Simulation summary

Ni6Zn2N (P4/mmm) by r2SCAN -> magnetic moment per atom 0.1 μ_B/atom
MnCrS$_4$ (P2/m, #10) by r2SCAN+rVV10 -> magnetic moment per atom 0.8 μ_B/atom
FeN (Pmmn) by r2SCAN -> magnetic moment per atom 0.0 μ_B/atom
YCo$_3$Zn$_2$ (P6/mmm, #191) by r2SCAN -> magnetic moment per atom 0.7 μ_B/atom